Crystal & Symmetry & Functional & Specific surface energy [J/m^2] \\
\hline
monoclinic InNb$_{3}$O$_{9}$(001) surface & P2$_{1}$, #4 & DFT-PBEsol & 0.9 \\